DFT results

* La-doped polar orthorhombic (Pca2_1) Hf0.5Zr0.5O2 with La on 6.25% of cation sites, compensating vacancies on 1.56% and uncompensated vacancies on 3.12% of the O sites, fully relaxed, one Hf15Zr15La2O61 special quasirandom structure (SQS), single-domain, x_1 along the long axis and x_3 along P, with P referenced to fluorite: r2SCAN+rVV10 (remark: not checked against measurements) elastic stiffness coefficient c11 (Voigt notation) 352 GPa, elastic stiffness coefficient c22 (Voigt notation) 355 GPa, elastic stiffness coefficient c33 (Voigt notation) 342 GPa, elastic stiffness coefficient c23 (Voigt notation) 118 GPa, elastic stiffness coefficient c13 (Voigt notation) 109 GPa, elastic stiffness coefficient c12 (Voigt notation) 140 GPa
* clean (-111) face of HfO2 in the monoclinic phase: r2SCAN on r2SCAN+rVV10 geometries high-frequency dielectric constant along the surface normal at the centre of a thin slab 4.6